short-circuited Ti(0001)/Hf0.5Zr0.5O2(001)/Ti(0001) capacitor with a polar Pca2_1 film, 8 cation planes thick, ordered alloy, hcp Ti strained to fit the film, abrupt single-domain model, polarization counted from cubic fluorite, polarized from bottom to top, with one O moved from the film's outermost layer into the electrode at the top interface, one per 79 Å², neutral cell, planes counted from the interface that the polarization points away from
functional: r2SCAN+rVV10
remark: not checked against measurements; the film became distorted at an interface
out-of-plane polar cation–anion displacement δz in cation plane 2: 0.26 angstrom
out-of-plane polar cation–anion displacement δz in cation plane 3: 0.27 angstrom
out-of-plane polar cation–anion displacement δz in cation plane 4: 0.28 angstrom
out-of-plane polar cation–anion displacement δz in cation plane 5: 0.28 angstrom
out-of-plane polar cation–anion displacement δz in cation plane 6: 0.27 angstrom
out-of-plane polar cation–anion displacement δz in cation plane 7: 0.18 angstrom